formula, symmetry, theory, magnetic moment per atom [Bohr magnetons per atom]
PbMgBr4, I41/a, r2SCAN+rVV10, 0.00